Simulation summary

| Crystal | Space group | Case | Functional | Remark | Result |
|---|---|---|---|---|---|
| trigonal GeS | P3m1 | - | r2SCAN+rVV10 | - | theoretical monolayer bandgap Eg 2.83 eV; theoretical smallest direct gap of the isolated layer 3.05 eV |
| β-Si3N4 | P63/m | Zr_i diffusion, doubly positive, unpaired electrons: 2 | HSE06 hybrid DFT | - | migration energy (Em) parallel to [0 0 1] 0.78 eV |
| monoclinic Ti2Bi2O7 | C2/m | missing O atom, site 8j at 0.23 0.33 0.74 | DD-RSH-CAM | further charges may be stable | (2+/0) thermodynamic transition level above the valence band edge 3.66 eV; (2+/0) thermodynamic transition level below the conduction band edge 0.83 eV; (0/-) thermodynamic transition level above the valence band edge 3.80 eV; (0/-) thermodynamic transition level below the conduction band edge 0.69 eV; (-/2-) thermodynamic transition level above the valence band edge 4.38 eV; (-/2-) thermodynamic transition level below the conduction band edge 0.11 eV |
| tetragonal ordered CdTe0.5Se0.5 | I-42d | Cd-site Li | DD-RSH-CAM | - | (0/-) thermodynamic transition level above the valence band edge 0.05 eV; (0/-) thermodynamic transition level below the conduction band edge 1.83 eV |
| fluorite-type CoSi2 | Fm-3m | Nb–vacancy pair moving on the Co sublattice | r2SCAN meta-GGA | - | barrier to long-range migration in three dimensions 2.67 eV; highest TS energy among impurity hops 2.01 eV |
| Ti1.5Sc1.5InN | Pm-3m | randomly substituted solid solution | r2SCAN meta-GGA | - | heat of formation -1.09 eV atom⁻¹ |
| zincblende AlAs | - | Au_i diffusion, singly negative | RPA+ on r2SCAN's orbitals | - | E_mig for diffusion in three dimensions 0.76 eV |
| tetragonal CdCuAgSiSe4 | I-4 | Cd-site Pm | DD-RSH-CAM | 4f levels left out | (+/0) thermodynamic transition level above the valence band edge 1.84 eV; (+/0) thermodynamic transition level below the conduction band edge 0.01 eV |
| monoclinic Ru2La5 | C2/c | (0 0 1) facet, La termination above La and La | r2SCAN meta-GGA | - | E_vac − EF 2.62 eV |
| tetragonal Ir2LaSi2 | P4/nmm | interchange of one Ir atom and one Si atom, charge: 0 | r2SCAN meta-GGA | - | energy required to interchange two atoms on nearby lattice sites 1.88 eV |
| monoclinic Co2Ca3O6 | C2/c | (1 1 -1) facet, 2 Ca termination above 2 O, from the bulk band edges | HSE06 hybrid DFT | - | EA 1.56 eV |
| GaAlP2 | P-4m2 | (100) surface, ending in GaP over AlP, from the bulk band edges | r2SCAN meta-GGA | - | EA 3.92 eV |
| sulvanite-type Cu3TaS4 | P-43m | Tb on Cu's site | r2SCAN with HSE06 band edges | - | zero-phonon energy for electron capture at a centre of charge +2 1.72 eV; Franck-Condon shift dFC for capture of an electron by a center of charge +2 0.16 eV; mean phonon energy of the q → q − 1 electron-capture transition with q = +2 29 meV; lower-bound estimate of the Huang–Rhys parameter S for electron trapping in charge state +2 5.5; classical nonradiative multiphonon (NMP) barrier for electron capture in charge state +2 3.80 eV; emission maximum assuming radiative electron capture by a center of charge +2 1.56 eV |
| trigonal WAcTmO6 | P312 | - | r2SCAN meta-GGA | 4f levels left out | hull distance 65 meV atom⁻¹; ρ 8.20 g cm⁻³ |
| trigonal Hf2YN3 | P-3m1 | (0001) facet, a half-occupied layer of Y termination above N | r2SCAN meta-GGA | - | surface energy σ 2.24 J m⁻² |
| MgCdTe2 | R3m | Cd vacancy, in the growth that favours it most | r2SCAN+rVV10 with HSE06 band edges | further charges may be stable | defect formation energy with EF halfway between the VBM and CBM 1.34 eV |